bulk crystalline AgCl (Fm-3m), etch reaction AgCl(s) + HI(g) → AgI(g) + HCl(g)
functional: ωB97M-V//r²SCAN+rVV10
remark: only r2SCAN+rVV10 has a lab check's verdict
energy change of the overall reaction per etched atom: 1.76 eV

bare monoclinic ZrO2(-111), reaction Zr* + 4 Htfac(g) → Zr vacancy holding 4 H + Zr(tfac)4(g) (tfac = trifluoroacetylacetonate) at a top Zr atom (originally bonded to 6 O), 1.33 nm² cell
functional: rev-vdW-DF2//r²SCAN+rVV10
remark: r2SCAN+rVV10 missed its lab check on which materials etch
energy change of the overall reaction per etched atom: -2.30 eV